Within r2SCAN+rVV10, a gain peak (mostly the scissor of CH2 bonded to C and Mo) in the infrared difference spectrum (after less before, reacting groups only, field normal to the surface, 20 cm-1 line width) of the step O-MoCl4* + BEt3 → O-MoEtCl3* + BEt2Cl (earlier: MoCl5 binds at O-H and loses Cl as HCl) on hydroxylated α-cristobalite SiO2(101) (single silanols, 4.9 OH/nm²) (1.6 nm² cell) (remark: such values missed their lab check in r2SCAN+rVV10; the product may have lower forms) is found to have a harmonic wavenumber of 1444 cm-1.
Within rev-vdW-DF2, the band of the O-H stretch of hydrogen-bonded OH bonded to two Al (the lower in wavenumber of 2 such; one mode per cell) on amorphous Al2O3 with a surface OH density of 7.2 nm⁻² (1.1 nm² cell) (remark: such values missed their lab check in r2SCAN+rVV10; one small patch, and a learned potential made the glass) is found to have a harmonic wavenumber of 3228 cm-1.
Within RPBE at r2SCAN's lattice, a hydrogen–scandium defect pair (H_i–Sc_Mg) in MgO (charge 0, C3v symmetry, local vibrational mode: the 2nd highest of 2, 2-fold degenerate) is found to have a harmonic wavenumber of 1588 cm-1.
The band of the bend of OH bonded to Si (mixed with the Si-O stretch of OH bonded to Si; motion of the slab's own bonds; 5 modes per cell) at the reacting site after the step O-H* + HfCl4 → O-HfCl3* + HCl on OH-terminated Si(111) (one OH per surface Si atom) (1.2 nm² cell) was studied in DFT (PBEsol) (remark: an idealized termination; the product may have lower forms), where its harmonic wavenumber (intensity-weighted mean) equals 887 cm-1.
The band of the antisymmetric stretch of H bonded to Mo and Si (mixed with the symmetric stretch of H bonded to Mo and Si; one mode per cell) at the reacting site after the step SiH2Cl* → SiH2* + Cl* (earlier: SiH2Cl2 dissociates at its bond to Cl) on bare Mo(110) (1.1 nm² cell) was studied in r2SCAN+rVV10 (remark: such values missed their lab check in r2SCAN+rVV10; the product may have lower forms), where its harmonic wavenumber equals 1064 cm-1 and its harmonic wavenumber with D in place of H equals 765 cm-1.
A hydrogen–aluminum defect pair (H_i–Al_Ti) in rutile (TiO2) (charge 0, C1 symmetry, local vibrational mode: the 2nd highest of 2, a bend or wag of H across its bond to O) was studied in PBEsol at r2SCAN's lattice (remark: the perfect host has unstable modes in r2SCAN), where its harmonic wavenumber equals 1020 cm-1.
The band of the C-C stretch of CH bonded to two C and Ru (mixed with the bend of CH bonded to two C and two Ru; bend of CH bonded to two C and Ru; the 2nd highest in wavenumber of 3 such; one mode per cell) at the reacting site after the step RuCp2 → C10H9Ru* + H* (RuCp2 dissociates at a C-H bond of a ring) on ruthenium(0001) carrying a quarter monolayer of oxygen in hcp hollows, (2×2) (1.0 nm² cell) was studied in rev-vdW-DF2 (remark: such values missed their lab check in r2SCAN+rVV10; the product may have lower forms), where its harmonic wavenumber equals 1296 cm-1.
The band of the bend of NH bonded to two Si (mixed with the antisymmetric Si-N stretch of NH bonded to two Si; the higher in wavenumber of 2 such; 2 modes per cell) at the reacting site after the step Mo(CO)6 → Mo(CO)5* + CO on β-phase Si3N4 (0001) surface with areal densities of 6.0 NH2/nm² and 6.0 NH/nm² (1.5 nm² cell) was studied in r2SCAN+rVV10 (remark: such values missed their lab check in r2SCAN+rVV10; the product may have lower forms), where its harmonic wavenumber (intensity-weighted mean) equals 1174 cm-1 and its harmonic wavenumber with D in place of H equals 1029 cm-1.